Simulation summary

Compound; Space group; System; Theory; Remark; Result
(110)-oriented zinc blende SnC surface; -; hydrogen-terminated film, 9.0 Å thick; DFT (PBEsol); -; ionisation energy 4.47 eV
ScSb₃SeTe₅; Cm; nanosheet, 1 ML; SevenNet-0+D3(BJ) (machine-learned potential); -; formation energy per atom -0.34 eV atom⁻¹
SnSi₃O₈; Cmmm; neutral v_O (next to 1 O, 2 Si and 1 Sn), 24-atom cell, μ_i = μ_i(pure element); DFT (PBEsol); -; formation enthalpy 3.90 eV
1T-TiSe₂; P3̄m1; Ta_Ti, (0001)-oriented, in-plane biaxial strain of -3.6%, 1 of 9 sites doped; PBE+D3(BJ); -; "a-axis length 3.357 Å; unit-cell parameter c 6.042 Å; average distance from the impurity site to the 6 nearest atoms 2.557 Å; volumetric strain based on volume per atom 0.717 %"
HgMgSeTe; P3m1; -; r²SCANh; -; "calculated largest energy gap near the Fermi level 0.816 eV; calculated E_LUMO − E_HOMO 0.816 eV"
cesium iodide (CsI₃); Pnma; (001) slab, film 15.1 angstroms in thickness; r2SCAN meta-GGA; -; E_vac − E_CBM 4.04 eV
indium gallium sulfide (InGaS₂); P6₃mc; nanosheet, layer count 2; r²SCAN+D3(BJ); doubtful; ionisation energy 6.67 eV
Al₆As₄SbP; Cm; -; DFT (PBE); -; bulk modulus 66 GPa
Sn3Si5Ge8; Pmm2; V substituting for Si (site 3 of 4), 1 in 10; DFT (PBE); -; "a-axis length 4.112 Å; lattice parameter b 8.179 Å; unit-cell parameter c 11.84 Å; average distance from the impurity site to the 4 nearest atoms 2.476 Å; volumetric strain based on volume per atom 0.432 %"
(112̄0)-oriented K₂ClI surface; R3̄m; film 11.4 angstroms in thickness; PBEsol+D3(BJ); -; E_vac − E_CBM 1.55 eV
galena (PbS); Fm3̄m; (001) slab, film 8.9 angstroms in thickness; r2SCAN meta-GGA; -; surface formation energy 0.30 J/m²
magnesium beryllium oxide (MgBe₃O₄); Cm; -; MACE-MPA-0 (machine-learned potential); -; formation energy per atom -2.72 eV atom⁻¹
ReCaSrBaS₆; I4̄; -; revPBE; doubtful: it includes the strain energy of another functional's geometry; formation energy per atom -1.13 eV atom⁻¹
potassium scandium vanadium phosphide (KSc₃VP₄); P4̄3m; neutral Va_V, 36 atoms/cell; DFT-LDA; -; "average displacement of first-nearest-neighbor atoms away from the defect site 0.118 Å; largest displacement of a host atom 0.171 Å"
AuAsO₃; C2/c; -; DFT (PBE); -; average distance from Au to its 2 nearest neighbors 2.019 Å
B₄N₃P; Cm; -; DFT (PBE); -; formation energy per atom -0.58 eV atom⁻¹